r2SCAN+rVV10//rev-vdW-DF2 run on CH₃CH₂CHC* → CH₂CH₂CHC* + H* on Ru(0001) (remark: not checked against measurements) finished: ΔE of reaction with adsorbates at infinite separation = -0.23 eV
HSE06 on r2SCAN geometries run on amorphous mixed oxide of indium, gallium and zinc in the atomic proportions 1:3:6, Zn atom (with a share of the trapped electrons; neighbours O at 2.02, 2.05 and 2.12 Å; nearest metal Ga at 2.34 Å; 1.62 Å from the defect) at an O vacancy (charge 0; the missing O was bonded to 1 Ga and 2 Zn; nearest metals Ga at 1.5 Å, Zn at 1.6 Å, Zn at 2.6 Å, Ga at 2.9 Å and Zn at 3.7 Å) (remark: such values missed their lab check; a learned potential made the glass; includes a lasting rearrangement of the glass) finished: C_Q(⁶⁷Zn) = -24.7 MHz, quadrupolar asymmetry = 0.59
DFT (r2SCAN) run on am-InGaZnO₄, 15 O atoms (those within 4 Å of the defect) at an O vacancy holding two H (charge 0; as two H on metals; the missing O was bonded to 3 In and 1 Zn; nearest metals In at 1.8 Å, Zn at 2.0 Å, In at 2.2 Å, In at 2.6 Å and Ga at 3.5 Å) (remark: not checked against measurements; a learned potential made the glass; includes a lasting rearrangement of the glass) finished: average initial-state O 1s BE shift vs. the same atoms in the defect-free cell = -0.08 eV
PBEsol on r2SCAN+rVV10 geometries run on unsupported ultrathin film of alpha-phase Al₂O₃ (corundum, R-3c) consisting of 6 cation layers parallel to (11-20), indices for (a, b, c) = (4.8, 4.8, 13.0) Å, 4 H₂O(ads) per 36 Å² on each side (remark: not checked against measurements) finished: energy above the bulk α polymorph (corundum, R-3c) plus free H₂O at 0 K = -104.3 meV per cation
LC-ωPBE run on Ga dangling bond back-bonded to three N atoms near the SiO₂/GaN(1-100) interface, 0.7 Å into the GaN from interface 2, total charge 0, reaction: Ga• + H2 → Ga-H + H (remark: one path at one site in one model; a doubtful saddle; no saddle lies above both ends; not checked against measurements) finished: ETS − E(DB⁰) − E(H₂, gas) = 1.16 eV
ωB97M-V/SMD//B3LYP-D4 run on scission by aqueous HF₂⁻ of the Sn–N bond in a Sn(OH)₃-NHSn(OH)₃ cluster modeling the oxidized surface of tin nitride, 1 M etchant, 3 more waters treated explicitly, bond from the metal to the incoming group forms first (remark: this method missed its lab check; includes the metal's uptake of water; the metal may hold too few waters; forms with a further bridge, which can be much lower, were left out) finished: electronic energy of the pre-reaction complex with respect to the separated reactants = -184.5 kJ/mol, electronic energy of the first transition state (Sn–F bond formation with hydrogen transfer) with respect to the isolated reactants = -187.3 kJ/mol, electronic energy of INT1 (scissile bond intact, new group other than water bound to the metal) relative to the isolated reactants = -224.7 kJ/mol, electronic energy of the second transition state relative to the separated reactants (Sn-F forms and H transfer) = -167.6 kJ/mol, IM2 electronic energy vs. isolated reactants (non-water ligand added to metal, target bond unbroken) = -237.3 kJ/mol, electronic energy of TS3 (Sn-N bond cleavage) relative to the separated reactants = -174.8 kJ/mol
hybrid DFT (HSE06) run on single water molecule incorporated molecularly or as two hydroxyl groups in amorphous indium gallium zinc oxide (In:Ga:Zn = 1:3:2), at a site beside a void where it rests at charge 0 as two hydroxyls, with O bonded to Ga at 1.94 Å, In at 2.32 Å, and O bonded to Ga at 1.89 Å, In at 2.17 Å (remark: a learned potential made the glass; not checked against measurements, and a related check on crystals missed; one site in one model) finished: total energy of the two-hydroxyl configuration minus that of the molecular configuration = -0.17 eV
r2SCAN+rVV10 run on a Ga dangling bond (backed by two As and one O) near the interface of Al2O3 on cation-terminated In0.5Ga0.5As(001), 0.5 Å into the In0.5Ga0.5As from interface 2, the lower cation-terminated (001) face of In0.5Ga0.5As against Al2O3, total charge 0, reaction: Ga• + NH3 → Ga-NH2 + H (remark: one path at one site in one model; the released atom ends up bonded, not free; not checked against measurements) finished: initial-state energy relative to the isolated neutral dangling bond and gas-phase NH₃ = -1.14 eV